sodium titanium oxide Na2TiO3 in Cmc21, #36 by DFT-PBEsol => net magnetization 0.00 μB/atom
lithium dichromate (Li2Cr2O7) in P-1, #2 by r2SCAN+rVV10 => net magnetization 0.00 μB/atom
PuV2O7 in Pa-3 by DFT (r2SCAN) (remark: the magnetic order is undecided) => net magnetization 0.40 μB/atom
KSScSe in R3m, #160 by HSE06+D3 => net magnetization 0.00 μB/atom
nickel iron oxide Ni6Fe2O9 in R-3, #148 by hybrid DFT (HSE06) => net magnetization 0.00 μB/atom
LiSc7Zn8 intermetallic in Pm-3m, #221 by DFT (r2SCAN) => net magnetization 0.00 μB/atom
Cs4Li3MgSbTe3 in C2/m, #12 by r2SCAN+rVV10 => net magnetization 0.00 μB/atom
lithium beryllium niobium oxide Li2BeNb2O5 in R3m, #160 by DFT (r2SCAN) => net magnetization 0.00 μB/atom
osmium boride Os5B6 in P63/mmc, #194 by DFT (r2SCAN) => net magnetization 0.00 μB/atom
TiRh2Cu intermetallic in P42/mmc, #131 by DFT (r2SCAN) => net magnetization 0.00 μB/atom
HgN10OP6 in C2/m, #12 by r2SCAN+rVV10 => net magnetization 0.00 μB/atom
Al2BrI2P in I-4, #82 by PBE0 => net magnetization 0.00 μB/atom
As2F6O6Sb2Zn3 in Fmm2, #42 by r2SCAN+rVV10 => net magnetization 0.00 μB/atom
chromium(III) oxychloride (CrOCl) in Pmmn, #59 by DFT (r2SCAN) (remark: the magnetic order is undecided) => net magnetization 1.00 μB/atom
copper magnesium vanadium oxide CuMg32V7O40 in P4/m, #83 by r2SCAN+U (remark: the magnetic order is undecided) => net magnetization 0.03 μB/atom
niobium beryllium aluminum carbide Nb14BeAl6C7 in P63/m, #176 by DFT-PBEsol => net magnetization 0.00 μB/atom
Ho5Tm3Os2Al2 intermetallic in F-43m, #216 by DFT (r2SCAN) (remark: 4f moments left out) => net magnetization 0.00 μB/atom
Mg2SeTe in I-42d, #122 by DFT (r2SCAN) => net magnetization 0.00 μB/atom
Lu7Pt16Cu7BeAl in Imm2 by DFT (r2SCAN) => net magnetization 0.00 μB/atom
Ca2Cs2HfO10Ta2 in P21/c, #14 by DFT (r2SCAN) => net magnetization 0.00 μB/atom
IrCuZn6 in P4/mmm by DFT (r2SCAN) => net magnetization 0.00 μB/atom
barium magnesium zinc telluride BaMg16Zn15Te32 in F222, #22 by HSEsol => net magnetization 0.00 μB/atom
magnesium gallium selenide Mg3Ga2Se6 in C2, #5 by DFT (r2SCAN) => net magnetization 0.00 μB/atom
Al3CaCe2LaO12Si in C2/c, #15 by r2SCAN+U (remark: the magnetic order is undecided) => net magnetization 0.10 μB/atom